Computed values

* La6PSb5 (C2/m), (010) surface plane, 20.3 Å thin film: PBEsol surface energy 1.00 J m⁻²
* RhTi2Sr3O9 (P-3m1), vanadium substituting for Ti, substituted fraction x = 1/6: r2SCAN substitutional energy 1.45 eV
* Pd3RhHf4 (Pm), Co substituting for Pd (site 2 of 3), substituted fraction x = 1/12: PET-OMat-S (machine-learned potential) substitutional energy 0.55 eV
* Co4Ni5 (I4/mmm): MEAM (force field) average volume per atom 11.0 Å³/atom
* IrTa (Pmma), Ca substituting for Ta (site 1 of 2), substituted fraction x = 1/12: r2SCAN substitutional energy 2.02 eV
* Mo3Nb2Ti (P4/mmm), (110) surface plane, 9.0 Å thin film: r2SCAN ⟨dNN⟩ 2.681 angstrom, film thickness measured between the outermost atomic centers 6.706 angstrom, minimum atomic pair distance r_min 2.615 angstrom
* SnScBa (P4/nmm): r2SCAN computed VBM–CBM gap 0.00 eV
* Cu7Co (P2_1/m): MACE-MPA-0 (machine-learned potential) lowest zone-center optical phonon frequency (negative if imaginary) 40.91 cm^-1
* MgSrBa2 (P4mm), (110) surface plane, 9.0 Å thin film: r2SCAN+SOC E_vac − EF 2.42 eV
* Zn4Eu2SiGe3 (Amm2): PBEsol average distance between Ge and its 5 nearest neighbours 2.523 angstrom
* SrCa5S6 (C2/m), (010) surface, 18.1 Å film: HISS computed smallest direct gap 3.451 eV
* Zn8LaMg4 (C2/m): r2SCAN a 10.72 angstrom, b lattice parameter 9.357 angstrom, cell length c 5.199 angstrom
* Ni2Si (Fm-3m): MACE-MPA-0 (machine-learned potential) heat of formation -0.40 eV atom⁻¹ [expt.: Ni2Si (anti-PbCl2 type, low-temperature form, Pnma): formation enthalpy -132 kJ/mol (298 K)]
* Au2ScYGe2 (P3m1), (11-20) surface plane, 4.4 Å thin film: r2SCAN E_vac − EF 4.20 eV
* Ti3In (I4/mmm), (100) surface, 6.0 Å film: PBEsol surface energy 1.90 J m⁻²
* TaMoSi (P-62m), (10-10) surface, 6.0 Å film: PBEsol E_vac − EF 4.62 eV
* Pd3Au4FeMn (Cm): PBEsol density of states N(E) averaged over approximately EF ± 0.4 eV 0.568 states/eV per atom, spin polarization near EF -44.96 %, maximum local spin moment 3.949 Bohr magnetons, formation energy referenced to the C2/m phases of Mn2Au4Pd3 and Fe2Au4Pd3 -2.828 meV per atom
* Mo4WN5 (P-6m2), neutral Mo vacancy (site 1 of 2), supercell of 40 atoms: HSE06 (remark: doubtful: the cells may differ in a second way, such as a distortion that only some of them made, so their differences needn't come from the stated change) density of states N(E) averaged over approximately EF ± 0.4 eV 0.331 states/eV per atom
* CuTiGeSi (P4/nmm): LDA density of states N(E) averaged over approximately EF ± 0.4 eV 0.459 states/eV per atom
* Nb2SrO6 (P-31m): PBEsol (remark: doubtful) directionally averaged hole effective mass (harmonic mean) 3.513 m0
* ZnAg8Au2 (C2/m), (001) surface plane, 12.3 Å thin film: r2SCAN surface energy 1.11 J m⁻²
* Zr4ZnC2Bi (P-6m2), neutral Zr on the Bi site, supercell of 32 atoms: HSE06 density of states N(E) averaged over approximately EF ± 0.4 eV 0.507 states/eV per atom
* Al12W (Im-3): r2SCAN density of states N(E) averaged over approximately EF ± 0.4 eV 0.310 states/eV per atom
* Al2Cu3Ag (P3m1), (11-20) surface plane, 6.9 Å thin film: HSE06 (remark: doubtful) density of states N(E) averaged over approximately EF ± 0.2 eV 0.279 states/eV per atom
* AgRuSc2C (P4/mmm), B substituting for C, substituted fraction x = 1/6: r2SCAN a 4.591 angstrom, cell length c 3.884 angstrom, mean dopant-site bond length (CN = 2) 1.966 angstrom, volumetric strain based on volume per atom 0.951 %
* Pb3SnTi12 (Imm2): PBEsol average volume per atom 17.8 Å³/atom
* Sc2LaO4 (I4_1/amd), Lu substituting for Sc, substituted fraction x = 1/8: PBEsol substitutional energy 0.17 eV
* RuTiSr2O6 (Fm-3m): r2SCAN+D3(BJ)-ATM average volume per atom 11.9 Å³/atom
* MgSn4ZnO6, neutral Mg-on-Sn antisite (site 3 of 4) in a sheet, 36-atom cell, from the pure elements: HSE06 formation energy -2.36 eV
* AlAu5 (P-62m), neutral Al vacancy, supercell of 36 atoms: r2SCAN density of states N(E) averaged over approximately EF ± 0.4 eV 0.291 states/eV per atom
* Al5Ni2Rh2Ir (R3m): PBEsol average volume per atom 12.7 Å³/atom
* TlTm, (110)-oriented slab, t ≈ 11 Å, outermost Tl atoms replaced with Hg: PBEsol ⟨dNN⟩ 3.158 angstrom, distance between the outermost atomic planes 7.847 angstrom, distance from a substituent to the closest unsubstituted atom of the slab 3.105 angstrom